Calculated properties

gaseous CoH(iPr-amd)⁻, triplet, anion of: (N,N'-diisopropylacetamidinato)hydridocobalt
functional: ωB97X-D3(BJ)
centre-to-ligand Co–H distance: 1.621 Å
length of the shortest bond between central Co and ligand N: 2.036 Å
longest center-to-ligand Co–N distance: 2.422 Å
smallest hydrogen–cobalt–nitrogen angle: 134 °
maximum H-Co-N angle: 166 °
N-Co-N bond angle: 59 °